Computed values

DFT (r2SCAN) predicts that half-Heusler CaLiAs has a volume of 24.5 Å³/atom.

DFT (r2SCAN) gives NbTi4C4 (I4/m, tetragonal) a volume of 11.5 Å³/atom.